First-principles data

La2ScMg5 (space group I4/mmm) | DFT-r2SCAN | elastic shear modulus: 18.8 GPa | Young modulus: 48.5 GPa | Poisson ratio (ν): 0.29 | density ρ: 3.44 g/cm3 | bulk modulus −V(∂P/∂V): 37.6 GPa | universal anisotropy: 5.9
Y3RhAl3Sn2 (space group P-62m) | DFT-r2SCAN | elastic shear modulus: 61.0 GPa | Young modulus: 148 GPa | Poisson ratio (ν): 0.21 | density ρ: 5.83 g/cm3 | bulk modulus −V(∂P/∂V): 85.6 GPa | universal anisotropy: 0.38